Ge₂N₂O (Cmc2₁), under biaxial strain of -0.8% in the (001) plane; HSE06; theoretical energy band gap 4.54 eV
Cd₆Te₅Se (Cm); rev-vdW-DF2; theoretical energy band gap 0.35 eV
zirconium nickel silicide (ZrNiSi₂) (P4/nmm), at the lattice parameters of TiNiSi₂; HSE06; theoretical energy band gap 0.00 eV
barium strontium calcium sulfide (Ba₂SrCaS₄) (P2/m); evGW@r2SCAN; theoretical energy band gap 4.12 eV
Ba5Se4Te (Immm), on the lattice of Pb5Se4Te; MN15; theoretical energy band gap 2.88 eV
CdZn₄Se₂Te₃ (R3m), under uniaxial strain of -2% in the [11̄00] direction; PBEsol (remark: doubtful: the gap is so narrow that the bands may be crossed or inverted); theoretical energy band gap 0.08 eV
zirconium tungsten selenide (ZrWSe₄) (P2/m); HSE06; theoretical energy band gap 0.00 eV
In₄GaPAs₄ (R3m); HSE06; theoretical energy band gap 0.55 eV
rhombohedral BiFeO₃ (R3c); PBEsol0; theoretical energy band gap 4.18 eV
barium antimonide (Ba₅Sb₄) (Cmce); PBEsol; theoretical energy band gap 0.20 eV
intermetallic LaAg₂Al₃ (P6/mmm); HSE06; theoretical energy band gap 0.00 eV
RbPSe₃ (Immm); HSE06; theoretical energy band gap 1.89 eV
La₂S₂HF (P6̄m2); HSE06; theoretical energy band gap 2.91 eV
PbSnSSe (R3̄m), under biaxial strain of -1% in the (0001) plane; r²SCAN; theoretical energy band gap 0.00 eV
gold indium antimonide (Au₃InSb) (P6̄m2); r2SCAN+rVV10; theoretical energy band gap 0.00 eV
hafnium titanium germanide (HfTiGe₄) (Amm2), under biaxial strain of -1.2% in the (001) plane; HISS+SOC; theoretical energy band gap 0.00 eV
barium radium fluoride (BaRa₃F₈) (Pm3̄m); PBEsol; theoretical energy band gap 6.11 eV
Pt2B (Fm-3m); HISS; theoretical energy band gap 0.00 eV
BaAgGa3 (I4mm); vdW-DF-C09; theoretical energy band gap 0.00 eV
InAl₃SbAs₃ (Pm), at the lattice parameters of InGa₃SbAs₃; HSE06; theoretical energy band gap 1.38 eV
lead cadmium selenide (PbCd₂Se₃) (Imm2), at the lattice parameters of PbCd₂S₃; SCAN; theoretical energy band gap 1.48 eV
MgIr2Sn2 (P-3m1), +1.5% biaxial strain in the (11-20) plane; optB88-vdW; theoretical energy band gap 0.00 eV
scandium lutetium aluminum oxide (ScLu₂AlO₆) (C2/m), at the lattice parameters of ScIn₂AlO₆; PBEsol; theoretical energy band gap 3.90 eV
Mn₈B₃C (P422); OFR2; theoretical energy band gap 0.00 eV
cesium scandium telluride (CsScTe₂) (C2/c); PBEsol; theoretical energy band gap 1.24 eV
V₃HfCN₃ (I4mm), at the lattice parameters of Ti₃HfCN₃; PBEsol; theoretical energy band gap 0.00 eV
RbLaIn2Cl6 (R3), +1.6% biaxial strain in the (10-10) plane, other dimensions held; r2SCANh; theoretical energy band gap 4.56 eV
tantalum rhodium phosphide (TaRhP) (P6̄2m); LDA; theoretical energy band gap 0.00 eV [measured: TaRhP (C37 (Co2Si type), Pnma): band gap = 0 eV (a metal, no gap)]
Ca₄PCl₅ (C2/m), under uniaxial strain of +2% in the [100] direction; WC; theoretical energy band gap 1.87 eV
MgCd₂S₂Te (P3m1), under biaxial strain of +4.5% in the (0001) plane; DSH; theoretical energy band gap 1.72 eV
intermetallic RhAu₂Zn₃ (P4/mmm); HISS; theoretical energy band gap 0.00 eV
Re2CoZn (P4mm), on the lattice of Mn2CoZn; WC; theoretical energy band gap 0.00 eV